Calculated properties

gas-phase protolysis Ni(CH2CHCH2)Cp + PH3 → Ni(PH2)Cp + CH3CHCH2; r²SCAN-D4//ωB97X-D3(BJ) (remark: the same calculation in ωB97M-V missed its lab check on transition metals' reaction enthalpies); enthalpy of reaction at 298 K: 67.4 kJ mol⁻¹
the gas-phase ligand exchange Sn(N(CH3)2)4 + Al(CH3)3 → Sn(N(CH3)2)3(CH3) + Al(N(CH3)2)(CH3)2; PW6B95-D3(BJ)//ωB97X-D3(BJ) (remark: not checked against measurements); enthalpy of reaction at 298 K: -81.3 kJ mol⁻¹
gas-phase insertion Ti(CH3)2Cp2 + SiCl2 → Ti(SiCl2CH3)(CH3)Cp2; PW6B95-D3(BJ)//ωB97X-D3(BJ) (remark: the same calculation in ωB97M-V missed its lab check on transition metals' reaction enthalpies); enthalpy of reaction at 298 K: -245.7 kJ mol⁻¹
gas-phase protonolysis CpRh(C2H4)2 + CH₃CH₂OH → Rh(CH₃CH₂O)(C₂H₄)₂ + CpH; PBE0-D3(BJ)//ωB97X-D3(BJ) (remark: the same calculation in ωB97M-V missed its lab check on transition metals' reaction enthalpies); enthalpy of reaction at 298 K: 162.8 kJ mol⁻¹
gas-phase protolysis YCp3 + CH3OH → Y(CH3O)Cp2 + CpH; PBE0-D3(BJ)//ωB97X-D3(BJ) (remark: the same calculation in ωB97M-V missed its lab check on transition metals' reaction enthalpies); enthalpy of reaction at 298 K: 15.9 kJ mol⁻¹
ligand-exchange pathway from WO(CH₃)₃F + Al(CH₃)₃ to WO(CH₃)₄ + Al(CH₃)₂F in the gas phase; CCSD(T)//ωB97X-D3(BJ) (remark: not checked against measurements); enthalpy of reaction at 298 K: -6.8 kJ mol⁻¹
ligand-exchange pathway from WOF₄ + SiCl(CH₃)₃ to WOClF₃ + SiF(CH₃)₃ in the gas phase; PBE0-D3(BJ)//ωB97X-D3(BJ) (remark: not checked against measurements); enthalpy of reaction at 298 K: -12.6 kJ mol⁻¹
gas-phase reaction SiCl₄ + CH₃SH → SiCl₃SCH₃ + HCl; ωB97M-V//ωB97X-D3(BJ); enthalpy of reaction at 298 K: 25.2 kJ mol⁻¹; Gibbs free energy change for the reaction at 100 °C and 1 bar: 26.6 kJ mol⁻¹; Gibbs free energy change for the reaction at 200 °C and 1 bar: 27.2 kJ mol⁻¹; Gibbs free energy change for the reaction at 300 °C and 1 bar: 27.9 kJ mol⁻¹; Gibbs free energy change for the reaction at 400 °C and 1 bar: 28.5 kJ mol⁻¹